{"formula": "perovskite BaZrO3 with 1 Zn for Zr and 1 O vacancy in 8 formula units", "case": "lowest arrangement found, stress-free, space group Cm, pseudocubic axes a ≤ b ≤ c", "xc": "DFT (PBEsol)", "remark": "the same calculation in PBEsol on the r2SCAN+rVV10 structure missed its lab check", "aa component of the electronic dielectric tensor": 4.87, "b-axis optical permittivity": 4.87, "ε∞ (E ∥ c)": 4.81}